DFT results

Formula; Space group; Case; Theory; Result
LiBaScS3; Cmcm, orthorhombic; -; DD-r2SCANH with spin-orbit coupling; theoretical energy band gap 2.86 eV
Sr5Mg8Hg4PbAs12; C2/m, monoclinic; -; r2SCAN+rVV10; heat of formation -0.85 eV atom⁻¹
V4Pd2C3 (0001) surface; P-3m1, trigonal; sites: 2; RPA, on RPBE's structures; adsorption energy of CO in the random phase approximation -0.62 eV
CdSn4Te5; R-3m, rhombohedral; -; r2SCAN+rVV10; "volumetric mass density 6.60 g/cc; energy above the convex hull of competing phases 25 meV/atom; cohesive energy Ec 3.08 eV atom⁻¹; electronic density of states at the Fermi level N(EF) 0.01 per eV per atom"